First-principles data

| compound | case | theory | remark | bond length O-H [Å] | bond length O-Si [Å] | bond length O-Hf (to the adsorbate) [Å] |
|---|---|---|---|---|---|---|
| α-cristobalite SiO2(101) with 4.9 single silanols per nm² | surface O atom (bonded to H and Si, and to Hf of the adsorbate; 0.1 Å above the adsorbate-free surface's top heavy atom) beside the adsorbed product of the step Ge-O-H* + Hf(NMe2)4 → Ge-O-Hf(NMe2)3* + HNMe2 (earlier: GeCl4 binds at O-H and loses Cl as HCl, then H2O replaces the grafted group's Cl with OH, releasing HCl (three times)), coverage 0.61 per nm² | r²SCAN+rVV10 | the product may have lower forms | 0.97 | 1.65 | 2.38 |